vdW-DF-cx run on Lu2Sc2O4(OH)2Se [R-3m] finished: E_f = -2.8 eV atom⁻¹
r2SCAN meta-GGA run on intermetallic Ag4Cd2Al3 [P63/mmc] finished: compression modulus = 92 GPa
HSE06 hybrid DFT run on LaY2TaO7 [Cmcm] finished: E_f = -3.5 eV atom⁻¹
r2SCAN meta-GGA run on TaNbO5 (tantalum niobium oxide) [Pnma] finished: G = 42 GPa, elastic modulus = 112 GPa
r2SCAN meta-GGA run on EuYRh6B4 (europium yttrium rhodium boride) [Pmmm] finished: E_f = -0.7 eV atom⁻¹
r2SCAN+rVV10 run on copper(I) tetrabromoaluminate [P-42c] finished: compression modulus = 18 GPa
HSE06 hybrid DFT run on InCs2AsTe [Pbcm] finished: calculated band gap E_g = 1.9 eV
r2SCAN meta-GGA run on AuBiSb (gold bismuth antimonide) [P213] finished: volume per atom = 27 Å³ per atom
r2SCAN+U run on V3BiSr4K4O16 [P1] finished: calculated band gap E_g = 2.6 eV
r2SCAN meta-GGA run on V6Ag3C4 [P-31m], (0001) surface finished: surface energy per unit area = 1.0 J m-2
r2SCAN meta-GGA run on Ta3B2C2 [P63/mmc] finished: compression modulus = 327 GPa
r2SCAN meta-GGA run on K5NbO5 [C2/c] finished: calculated band gap E_g = 3.2 eV